compound & system & method & remark & La 6s contribution to the orbital occupied by the extra electron at the optimized anion geometry [%] & La 5d contribution to the orbital occupied by the extra electron at the optimized anion geometry [%] & contribution from outside the free atoms' occupied shells to the extra electron's orbital in the optimised anion [%] & rms radius of the added electron's orbital at the anion equilibrium geometry [Å] \\
\hline
gaseous LaCp2 & name: bis(cyclopentadienyl)lanthanum & ωB97M-V//ωB97X-D3(BJ) & a ground state's spin is unsure; spin-contaminated & 49 & 16 & 30 & 3.6 \\